Computed values

Compound  Space group  System  Theory  Volume [Å³ per atom]
scandium monogermanide  Cmcm  (100) in-plane biaxial strain of +0.5%  PBEsol  18.7
MgZn$_{2}$O$_{3}$  Cmc2$_{1}$  uniaxial [010] strain of -0.8%  PET-OMat-S (machine-learned potential)  12.3